Formula	Space group	Functional	Result
DyNiSn	Pnma	DFT-r2SCAN	elastic modulus c11 157 GPa; elastic modulus c12 47.1 GPa; elastic modulus c13 66.2 GPa; elastic modulus c22 159 GPa; elastic modulus c23 98.9 GPa; elastic modulus c33 153 GPa
Y3Ir2AgIn3	P-62m	DFT-r2SCAN	elastic modulus c11 147 GPa; elastic modulus c12 80.9 GPa; elastic modulus c13 87.2 GPa; elastic modulus c33 122 GPa; elastic modulus c44 57.1 GPa
CuAg2ZnGa	Imm2	DFT-r2SCAN	elastic modulus c11 153 GPa; elastic modulus c12 63.9 GPa; elastic modulus c13 61.8 GPa; elastic modulus c22 183 GPa; elastic modulus c23 85.7 GPa; elastic modulus c33 179 GPa
AcHIBr	R3m	r2SCAN+rVV10	elastic modulus c11 68.9 GPa; elastic modulus c12 16.8 GPa; elastic modulus c13 8.4 GPa; elastic modulus c33 24.3 GPa; elastic modulus c44 6.8 GPa; elastic modulus c14 1.6 GPa